Computed values

formula; space group; case; theory; remark; computed band-gap energy [eV]; observed
W₂Ru₂Cu₃Ni; No. 47; -; hybrid DFT (HSE06); -; 0.00; -
NbRuFeIn; No. 216; (001) biaxial strain, ε = +1.5%; PBEsol+SOC; -; 0.00; -
Sn₃S; No. 182; -; HISS+SOC; -; 0.00; -
Nb₂MoWS₆Se₂; No. 1; (001) biaxial strain, ε = -1%; r²SCAN+D3(BJ); -; 0.00; -
Cu₄In₄Se₇S; No. 44; uniaxially strained by -1.2% along [010]; DFT-PBEsol; -; 0.00; -
oxalonitrile (C₂N₂); No. 61; (001)-plane biaxial strain: +2%, cell clamped out of plane; r²SCAN+D3(BJ); -; 4.85; -
Li₂HgSiSe₄; No. 121; -; LDA (VWN); -; 1.06; -
Zr3TiS8; R-3m; at 3 GPa; DFT (LDA); doubtful: the gap is so narrow that the bands may be crossed or inverted; 0.05; -
Co₂MnPd; No. 129; -; HISS; -; 0.00; -
GeSnO₃; No. 160; -; QSGW; -; 3.19; -
RhSn2; Cmce; +2% biaxial strain in the (010) plane, other dimensions held; hybrid DFT (HSE06); -; 0.00; unstrained RhSn2 (C16, I4/mcm): band gap = 0 eV (a metal, no gap)
Ca₂TiO₄; No. 139; -; DFT-PBEsol; -; 1.88; -
C₆H₆F₈O₆; No. 15; -; HSE06+D3(BJ); -; 6.62; -
Mn₂AlGaGe₂; No. 74; in the ferromagnetic phase; DFT-PBEsol; -; 0.00; -
Zr₆FeSb₂; No. 189; -; DFT-PBEsol; -; 0.00; -
infinite-layer SrCuO2; P4/mmm; -; DFT (r2SCAN); -; 0.00; SrCuO2 (phase not stated): optical gap = 1.8 eV (charge-transfer gap)